Computed values

| crystal | symmetry | functional | modulus of rigidity [GPa] | Young's modulus (Y) [GPa] |
|---|---|---|---|---|
| Fe4Co | I4/mmm | DFT-r2SCAN | 94 | 242 |